Calculations on an In atom (neighbours O at 2.11, 2.14, 2.15, 2.17 and 2.18 Å; nearest metal Ga at 3.17 Å; 2.36 Å from the defect) at an O vacancy (charge +2; the missing O was bonded to 4 In; nearest metals In at 2.1 Å, In at 2.4 Å, In at 2.5 Å, In at 2.6 Å and Zn at 3.7 Å) in amorphous In-Ga-Zn oxide (In:Ga:Zn = 5:1:3) with DFT (r2SCAN) (remark: such values missed their lab check, which had only other elements; a learned potential made the glass) yield a C_Q (e²qQ/h) of ¹¹⁵In of -124 MHz and a η (EFG) of 0.59.

Calculations on an In atom (bonded to 5 O at 2.07 to 2.32 Å) (the lower in coupling of 2 such) in amorphous In2O3 (defect-free, quenched sample 2) with LAK on r2SCAN geometries (remark: such values missed their lab check, which had only other elements; a learned potential made the glass) yield a C_Q (e²qQ/h) of ¹¹⁵In of -221 MHz.

Calculations on an In atom (bonded to 5 O; to 6 O without the defect; 2.58 Å from the defect) at an O vacancy (charge 0; the missing O was bonded to 2 In and 1 Ga; nearest metals Ga at 1.6 Å, In at 1.9 Å, In at 2.6 Å, Zn at 2.7 Å and Zn at 2.9 Å) in amorphous In-Ga-Zn oxide (In:Ga:Zn = 2:1:1) with LAK on r2SCAN geometries (remark: such values missed their lab check, which had only other elements; a learned potential made the glass) yield a C_Q (e²qQ/h) of ¹¹⁵In of -229 MHz.

Calculations on an In atom (bonded to 5 O at 2.04 to 2.23 Å) in amorphous In-Ga-Zn oxide (In:Ga:Zn = 10:1:1) (defect-free, quenched sample 4) with LAK on r2SCAN geometries (remark: such values missed their lab check, which had only other elements; a learned potential made the glass) yield a C_Q (e²qQ/h) of ¹¹⁵In of 293 MHz.

With DFT (r2SCAN), we obtain for an In atom (bonded to 5 O; to 6 O without the defect; 2.28 Å from the defect) at an O vacancy (charge 0; the missing O was bonded to 3 In and 1 Ga; nearest metals Ga at 1.4 Å, In at 1.8 Å, In at 2.3 Å, In at 2.9 Å and Ga at 3.7 Å) in amorphous 3:2:1 indium-gallium-zinc oxide (remark: such values missed their lab check, which had only other elements; a learned potential made the glass; the structure isn't a minimum in HSE06) a C_Q (e²qQ/h) of ¹¹⁵In of -212 MHz and a η (EFG) of 0.46.

With LAK on r2SCAN geometries, we obtain for an In atom (bonded to 6 O; 3.71 Å from the defect) at an O vacancy holding two H (charge +2; as one H on metal and a hydroxyl; the missing O was bonded to 4 In; nearest metals In at 2.1 Å, In at 2.3 Å, In at 2.6 Å, In at 2.6 Å and In at 3.3 Å) in amorphous In-Ga-Zn oxide (In:Ga:Zn = 4:2:3) (remark: such values missed their lab check, which had only other elements; a learned potential made the glass) a C_Q (e²qQ/h) of ¹¹⁵In of -259 MHz.

With LAK on r2SCAN geometries, we obtain for an In atom (bonded to 6 O at 2.09 to 2.33 Å) in amorphous In-Zn oxide (In:Zn = 2:1) (defect-free, quenched sample 2) (remark: such values missed their lab check, which had only other elements; a learned potential made the glass) a C_Q (e²qQ/h) of ¹¹⁵In of -122 MHz.

With HSE06 on r2SCAN geometries, we obtain for an In atom (bonded to 5 O; 3.80 Å from the defect) at an O vacancy holding one H (charge -1; as H on metal; the missing O was bonded to 1 In and 3 Zn; nearest metals Zn at 1.5 Å, Zn at 2.0 Å, Zn at 2.1 Å, In at 2.1 Å and In at 3.5 Å) in amorphous InZnO_x (In/Zn = 1/3) (remark: such values missed their lab check, which had only other elements; a learned potential made the glass; it may ionize in a larger cell; metals trap two of the electrons, and in HSE06 such forms are almost never as stable as charge +1) a C_Q (e²qQ/h) of ¹¹⁵In of 241 MHz.